## gas-phase ion-pair formation e⁻ + ZrCl3(NMe2) → ZrCl3⁻ + NMe2⁺ (rearranged) + e⁻
ωB97M-V//ωB97X-D3(BJ) results
remark: not checked against measurements; a ground state's spin is unsure
thermodynamic energy threshold E_thr at 0 K: 8.16 eV

## gas-phase ion-pair formation e⁻ + CoCp(SMe2) → Co(SMe2)⁺ + Cp⁻ + e⁻
ωB97M-V//ωB97X-D3(BJ) results
remark: not checked against measurements
thermodynamic energy threshold E_thr at 0 K: 7.50 eV

## gas-phase ion-pair formation e⁻ + Se(NEtMe)2 → Se(NEtMe)⁻ + NEtMe⁺ (rearranged) + e⁻
PBE0-D3(BJ)//ωB97X-D3(BJ) results
remark: not checked against measurements
thermodynamic energy threshold E_thr at 0 K: 5.58 eV

## the gas-phase dissociative ionization e⁻ + NbCl4(NHtBu) → NbCl4⁺ + NHtBu + 2 e⁻
r2SCAN-D4//ωB97X-D3(BJ) results
remark: not checked against measurements
thermodynamic energy threshold E_thr at 0 K: 10.23 eV

## gas-phase dissociative electron attachment e⁻ + ScH(iPr)2 → ScH(iPr) + iPr⁻
B2GP-PLYP-D3(BJ)//ωB97X-D3(BJ) results
remark: not checked against measurements
thermodynamic energy threshold E_thr at 0 K: 3.05 eV

## gas-phase dissociative ionization e⁻ + MnCp(CO)(SMe2) → MnCp(CO)⁺ + Me2S + 2 e⁻
ωB97M-V//ωB97X-D3(BJ) results
remark: not checked against measurements
thermodynamic energy threshold E_thr at 0 K: 6.77 eV

## gas-phase dissociative ionization e⁻ + TaF4(SMe) → TaF4 + SMe⁺ (rearranged) + 2 e⁻
PBE0-D3(BJ)//ωB97X-D3(BJ) results
remark: not checked against measurements
thermodynamic energy threshold E_thr at 0 K: 11.23 eV

## gas-phase dissociative ionization e⁻ + Y(NH2)(NMe2)2 → Y(NMe2)2 + NH2⁺ + 2 e⁻
r2SCAN-D4//ωB97X-D3(BJ) results
remark: not checked against measurements
thermodynamic energy threshold E_thr at 0 K: 15.01 eV

## gas-phase dissociative ionization e⁻ + LaH(OiPr)2 → La(OiPr)2⁺ + H + 2 e⁻
ωB97M-V//ωB97X-D3(BJ) results
remark: not checked against measurements
thermodynamic energy threshold E_thr at 0 K: 7.52 eV

## gas-phase dissociative ionization e⁻ + TiCl3(dmp) → TiCl2(dmp)⁺ + Cl + 2 e⁻, dmp: 3-dimethylaminopropyl
B2GP-PLYP-D3(BJ)//ωB97X-D3(BJ) results
remark: not checked against measurements
thermodynamic energy threshold E_thr at 0 K: 10.11 eV

## the gas-phase dissociative electron attachment e⁻ + MgCpPh → MgCp⁻ + Ph
r2SCAN-D4//ωB97X-D3(BJ) results
remark: not checked against measurements
thermodynamic energy threshold E_thr at 0 K: 2.11 eV

## gas-phase dissociative electron attachment e⁻ + ScPhCl2 → ScCl2⁻ + Ph
CCSD(T)//ωB97X-D3(BJ) results
remark: not checked against measurements; spin-contaminated
thermodynamic energy threshold E_thr at 0 K: 2.13 eV

## gas-phase DI channel e⁻ + BH2(NiPr2) → 2e⁻ + BH(NiPr2)⁺ + H
CCSD(T)//ωB97X-D3(BJ) results
remark: not checked against measurements
thermodynamic energy threshold E_thr at 0 K: 10.34 eV

## the gas-phase dissociative ionization e⁻ + Ga(NMe2) → Ga + NMe2⁺ (rearranged) + 2 e⁻
PBE0-D3(BJ)//ωB97X-D3(BJ) results
remark: not checked against measurements
thermodynamic energy threshold E_thr at 0 K: 8.89 eV

## electron attachment to isolated Pt(NH2)(pentane-2,4-dionato) followed by cleavage to neutral Pt(NH2) and the pentane-2,4-dionate anion, acac: acetylacetonato
B2GP-PLYP-D3(BJ)//ωB97X-D3(BJ) results
remark: not checked against measurements
thermodynamic energy threshold E_thr at 0 K: 0.86 eV

## the gas-phase dissociative electron attachment e⁻ + SeMe(NHtBu) → SeMe⁻ + NHtBu
r2SCAN-D4//ωB97X-D3(BJ) results
remark: not checked against measurements
thermodynamic energy threshold E_thr at 0 K: 0.45 eV

## the gas-phase dissociative ionization e⁻ + CoCp(CO)(NMe3) → CoCp(NMe3)⁺ + CO + 2 e⁻
r2SCAN-D4//ωB97X-D3(BJ) results
remark: not checked against measurements; a ground state's spin is unsure
thermodynamic energy threshold E_thr at 0 K: 7.29 eV

## the gas-phase dissociative ionization e⁻ + CoCp(thf) → CoCp + THF⁺ + 2 e⁻, thf: tetrahydrofuran
PBE0-D3(BJ)//ωB97X-D3(BJ) results
remark: not checked against measurements
thermodynamic energy threshold E_thr at 0 K: 10.09 eV

## gas-phase dissociative electron attachment e⁻ + GeMe2(tBu) → GeMe2⁻ + tBu
CCSD(T)//ωB97X-D3(BJ) results
remark: not checked against measurements
thermodynamic energy threshold E_thr at 0 K: 1.27 eV

## the gas-phase ion-pair formation e⁻ + Si(NH2)(NMe2) → Si(NH2)⁻ + NMe2⁺ (rearranged) + e⁻
PBE0-D3(BJ)//ωB97X-D3(BJ) results
remark: not checked against measurements; a ground state's spin is unsure
thermodynamic energy threshold E_thr at 0 K: 9.37 eV

## the gas-phase dissociative electron attachment e⁻ + Si(GeH3)(NMe2)3 → Si(GeH3)(NMe2)2 + NMe2⁻
r2SCAN-D4//ωB97X-D3(BJ) results
remark: not checked against measurements
thermodynamic energy threshold E_thr at 0 K: 3.19 eV

## gas-phase dissociative ionization e⁻ + Pd(OH)(dmap) → Pd(OH) + dmap⁺ (rearranged) + 2 e⁻, dmap: 1-dimethylamino-2-propoxo
r2SCAN-D4//ωB97X-D3(BJ) results
remark: not checked against measurements
thermodynamic energy threshold E_thr at 0 K: 7.78 eV

## gas-phase ion-pair formation e⁻ + Pd(OH)(Me-amd) → Pd(Me-amd)⁺ + OH⁻ + e⁻, Me-amd: N,N'-dimethylacetamidinato
ωB97M-V//ωB97X-D3(BJ) results
remark: not checked against measurements
thermodynamic energy threshold E_thr at 0 K: 7.80 eV

## gas-phase dissociative ionization e⁻ + GaMe3(OMe2) → GaMe2(OMe2) + CH3⁺ + 2 e⁻
CCSD(T)//ωB97X-D3(BJ) results
remark: not checked against measurements
thermodynamic energy threshold E_thr at 0 K: 13.18 eV